Calculated properties

[DFT (r2SCAN)] low-density a-InGaZnO4 (ρ = 4.75 g/cm³), O atom (bonded to 2 In and 1 Ga; 3.04 Å from the defect) at an O vacancy (charge 0; the missing O was bonded to 1 In, 1 Ga and 1 Zn; nearest metals Ga at 1.5 Å, In at 1.9 Å, Zn at 2.2 Å, Ga at 3.3 Å and Ga at 3.4 Å) (remark: such values missed their lab check; a learned potential made the glass): electric quadrupole coupling constant C_Q of the O-17 nucleus = 5.75 MHz, EFG asymmetry parameter η = 0.30